Task: estimate the PBEsol result for Ta2RhAuCo2Cd2 [P-4m2, No. 115] ((110) in-plane biaxial strain of +2%).
Answer: strain along the (110) plane normal -1.676 %

Task: estimate the rVV10 result for C4H5N3Te [P-1, No. 2] (remark: doubtful).
Answer: orientationally averaged effective hole mass (harmonic average) 2.366 m_e

Task: estimate the AM05 result for La2SSe2 [C2/m] (remark: doubtful).
Answer: orientationally averaged effective hole mass (harmonic average) 0.934 m_e

Task: estimate the MACE-MPA-0 (machine-learned potential) result for La6SbBi5 [C2/m] (+0.75% uniaxial strain along [100]).
Answer: volume per atom 37.0 Å^3/atom

Q: What does HSE06 give for ZnCd4S4Se [P1, No. 1] (under uniaxial strain of -1.5% in the [010] direction, other dimensions fixed)?
A: The calculated Eg (direct) is 2.141 eV, the E_strain is 2.057 meV atom⁻¹ and the uniaxial stress σ (positive in tension) is -1.416 GPa.

Task: estimate the PBEsol result for CsReCl6 [R-3m, No. 166].
Answer: total magnetic moment per atom 0.25 μB per atom

Q: What does Stillinger-Weber (force field) give for Hg4SSeTe2 [I-4, No. 82] ((100) in-plane biaxial strain of +2.4%)?
A: The E_strain is 6.017 meV atom⁻¹ and the mean in-plane stress (negative in compression) is 1.312 GPa.

Task: estimate the r²SCAN+rVV10 result for C14H8Se2 [Pbca] (at 1 GPa).
Answer: electron band mass 1.96 m_e

Q: What does rVV10 give for C4H20Al4Cl2P2O6 [P-1] (remark: doubtful: the cell isn't fully relaxed; without LO-TO splitting)?
A: The highest-frequency Γ mode without LO–TO splitting is 3533 cm-1.

Task: estimate the r²SCAN result for Pb5Sn2Te7 [Immm, No. 71] (Immm-ordered, unlike-pair fraction 29%).
Answer: energy measured from that of the Immm ordering with an unlike-pair fraction of 48% -0.357 meV atom⁻¹

Task: estimate the HSE06 result for MgZnIn4O8 [Amm2, No. 38].
Answer: calculated Eg (direct) 2.726 eV and median photon energy of the optical transitions 9.347 eV

Q: What does PBEsol give for NaBeAs [P63/mmc, No. 194] (+2% (10-10) biaxial strain, out-of-plane dimension fixed)?
A: The lowest ω_opt(Γ) (< 0 if imaginary) is 60.35 cm-1.